Calculated properties

r²SCAN predicts that ruthenium at the titanium position (Ru_Ti) in rhombohedral BaTiO₃ (R3m) has a net atomic charge of Ru from Bader analysis, defect charge state +4 of 2.43 e, a net atomic charge of Ru from Bader analysis, defect charge state +3 of 2.33 e, a net atomic charge of Ru from Bader analysis, defect charge state +2 of 2.21 e, a net atomic charge of Ru from Bader analysis, defect charge state +1 of 2.08 e, a net atomic charge of Ru from Bader analysis, defect charge state 0 of 1.84 e and a net atomic charge of Ru from Bader analysis, defect charge state -1 of 1.59 e.